{"compound": "manganese rhenium antimonide MnReSb₈", "space_group": "#1", "method": "DFT (PBEsol)", "remark": "doubtful: the cell and its end members may not have kept one structure", "energy of mixing from ReSb4 and MnSb4 in the P-1 structure [meV/atom]": 12.48}
{"compound": "potassium iron arsenide KFe₂As₂", "space_group": "#139", "system": "(101) surface, 7.2 Å thick film", "method": "PET-OMat-S (machine-learned potential)", "surface energy [J/m2]": 0.80}
{"compound": "CoAg intermetallic", "space_group": "#166", "system": "(112̄0) surface, 5.3 Å thick film", "method": "DFT (PBE)", "density of states within about 0.2 eV of the Fermi level [states/eV per atom]": 1.141, "spin polarisation near the Fermi level [%]": -70.44, "largest spin moment on one atom [μB]": 1.933}
{"compound": "ordered Ga₀.₇₅Al₀.₂₅P₀.₇₅As₀.₂₅(112̄0) surface", "space_group": "#160", "system": "5.8 Å thick film", "method": "DFT (PBEsol)", "calculated smallest direct gap [eV]": 0.433}